Computed values

DD-r²SCANH predicts that 33R-SiC (-0.5% (11-20) biaxial strain) has a calculated smallest valence-to-conduction band gap at the same k-point of 4.413 eV. In experiments on unstrained SiC (cubic, F-43m), the smallest direct gap is 6.0 eV (300 K).

HSE predicts that trigonal SnHgS2 (No. 156) (ε_[11-20] = +1.5%, uniaxial) has a unit-cell edge length a of 3.660 Å, a c lattice constant of 10.43 Å, a ρ of 5.224 g/cm^3, an average nearest-neighbor distance of 2.829 Å, a min. Sn–1NN distance of 2.552 Å and a maximum first-shell Sn–neighbour separation r_max of 2.578 Å.

PBEsol0 gives cubic Rb4AuCl3 (No. 221) (keeping the K4AuCl3 lattice) a calculated smallest valence-to-conduction band gap at the same k-point of 4.879 eV.

PBEsol0 predicts that GeSi7 (P-4m2) (+3% biaxial strain in the (001) plane) has a calculated bandgap of 1.2 eV.